Simulation summary

* Lu-doped polar orthorhombic ZrO2 (Pca2₁) with Lu on 6.25% of cation sites and charge-compensating vacancies on 1.56% of O sites, (001) film at +2% biaxial strain, one quasi-random Zr30Lu2O63 cell: r2SCAN+rVV10 effective number of nearest neighbors of Lu 6.3, average bond distance of Lu to its bonded neighbors 2.235 Å, effective number of nearest neighbors of Zr 6.5, average bond distance of Zr to its bonded neighbors 2.154 Å, effective number of nearest neighbors of O 3.3, average bond distance of O to its bonded neighbors 2.158 Å
* isolated neutral Mg–Pt atom pair, lowest electronic state found, head-on collision, by centre-of-mass energy: scalar-relativistic PBE0 (remark: not checked against measurements; lacks spin-orbit coupling, which matters here) r_min at 1 eV 1.783 Å, r_min at 3 eV 1.688 Å, r_min at 10 eV 1.506 Å, r_min at 30 eV 1.284 Å, r_min at 100 eV 1.020 Å
* InAs (space group F-43m), Ti on In's site at the intrinsic stacking fault on (111), charge +1: HSE06 on r2SCAN geometries (VASP) (remark: not checked against measurements; uncertain by about 0.005 eV from the potential step across the fault) dopant segregation energy at the site closest to the fault plane, taken from the side of the polar fault with the lower dopant energy, negative values meaning segregation is favored -0.049 eV
* gaseous PH2(vinyl)⁺, doublet, cation of: vinylphosphine: ωB97X-D3(BJ) P Hirshfeld charge 0.48 e, Hirshfeld atomic charge of each terminal H bound to the P centre 0.10 e, q_Hirshfeld(vinyl) 0.33 e, Hirshfeld spin population ρ_spin(P) 0.62, Hirshfeld spin on each terminal H bound directly to the central P 0.03, Hirshfeld spin population of the vinyl group 0.31
* SiO2(101) (α-cristobalite, single SiOH: 4.9 nm⁻²), C atom (in C5H14InO; bonded to H, O and 2 C) of reacted InMe2(OiPr) (turned into C5H14InO (with H from the slab, on O)), coverage 0.61 per nm²: r2SCAN on r2SCAN+rVV10 geometries (remark: other products may be lower) ground-state Bader charge of C 0.43 e, final-state partial charge on C from Bader analysis, including the charge of the core hole -0.58 e, gain in QTAIM electron population of the adsorbate due to the core hole (exaggerates the charge transfer) 0.08
* amorphous InGaZnO4 (cooled at 3 K/ps), O atom (bonded to 2 In and 1 Ga at 1.83 to 2.14 Å), defect-free, quenched sample 2: LAK on r2SCAN geometries (remark: such values missed their lab check; a learned potential made the glass) ¹⁷O quadrupolar coupling constant C_Q 5.23 MHz
* an O vacancy in a stack of monoclinic HfO2(001) between TaC(001) electrodes, 6.3 Å from the electrode's outer plane at interface 2, in the monoclinic HfO2, at a site bonded to 3 Hf, 7.5×10¹³ per cm²: HSE06 (remark: one site in one model; not checked against measurements) E_f at the electrode's EF (O2 molecule reference) 6.21 eV, O scavenging energy, site to electrode interstitial (negative if favorable) 7.69 eV, reaction energy for O scavenging from this site by an existing C vacancy in the electrode (negative = exothermic) 3.92 eV, energy change on moving this site's O atom to the closer interface (negative if energetically favorable) 1.56 eV
* threefold-coordinated Si atom bonded to two Ge and one O close to the interface between a HfO2/SiO2 bilayer and Si0.75Ge0.25(001) epitaxially strained to Si, 0.4 Å into the Si0.75Ge0.25 from interface 4, the lower (001) face of Si0.75Ge0.25 against SiO2, total charge 0, reaction: among the atoms of Si• + H2S, a step that breaks Hf-S and forms Si-S and Hf-H: LC-ωPBE (remark: one path at one site in one model; not checked against measurements) ΔE = E_final − E_initial 0.60 eV
* Ru(0001), with a full layer of H in fcc hollows, reaction HfCl4 → HfCl3* + Cl*, 1.01 nm² cell, gas at 10 Pa: transition-state theory on r2SCAN+rVV10 (remark: this method missed its lab check on sticking probabilities; another reaction may be faster; the product can fall back, so it assumes a further step that takes 1 s) log10 of the site-normalised net rate (s⁻¹) at 150 °C, parallel reactions not considered -11.1, log10 of the site-normalised net rate (s⁻¹) at 250 °C, parallel reactions not considered -11.5, log10 of the site-normalised net rate (s⁻¹) at 350 °C, parallel reactions not considered -11.7, log10 of the site-normalised net rate (s⁻¹) at 450 °C, parallel reactions not considered -11.8
* gaseous Ni(CO)3(thf), name: tricarbonyl(tetrahydrofuran)nickel: ωB97X-D3(BJ) energy of zero-point vibrations 3.898 eV
* aluminum (110) surface, bare before adsorption, with 13.3 × 10¹⁴ F atoms/cm² adsorbed, 0.90 nm² cell: r2SCAN+rVV10 (remark: a rebuilt layer, which a real surface needn't reach) pre-modification mean Bader charge, lifted surface Al bonded to 5 added F -0.07 e, average Bader charge after modification on lifted surface Al bonded to 5 added F 2.64 e
* Zn at the Σ3 (111)[1-10] symmetric tilt grain boundary in bcc Mo, substituting for Mo, 5.82 solute atoms per nm²: r2SCAN (remark: the solute changed the boundary's structure) shortest Zn–Mo interatomic distance 2.41 Å, Bader charge qB of the Zn impurity -0.44 e, increase in normal expansion over the pure, solute-free grain boundary -0.22 Å
* w-Al0.83Sc0.17N:Lu with Lu at 12.5% of cation sites, stress-free, one quasi-random Al34Sc8Lu6N48 cell: r2SCAN+rVV10 mass density 4.474 g/cm3, effective polar optical phonon frequency in the plane normal to c 608 cm-1, effective polar phonon frequency along c 499 cm-1
* layered hexagonal (held flat) Al0.75Sc0.25N with Ge on 18.8% of the cation sites and compensating vacancies on 6.25% of the cation sites, stress-free, one quasi-random Al24Sc12Ge9N48 cell: PBEsol (remark: not checked against measurements) total energy difference with respect to the wurtzite phase 120.7 meV per formula unit
* indium interstitial in amorphous Ta50Si20N30, relaxed from the largest voids, mean over sites: r2SCAN (remark: a learned potential made the glass) Bader charge of In at the saddle point of the lowest-barrier hop 0.08 e, Bader volume of In at the transition state of the easiest hop 19.3 Å3, magnetic moment of In at the saddle point of the jump with the lowest migration barrier 0.0 μ_B, first-neighbor distance of In at the saddle of the hop with the lowest activation energy 2.44 Å
* isolated neutral Ti–Pb atom pair, lowest electronic state found, spin-unrestricted: scalar-relativistic MP2 (remark: less sure, as one determinant describes the pair poorly; unlike r2SCAN's) net number of unpaired spins at a separation of 1.6 Å 0.00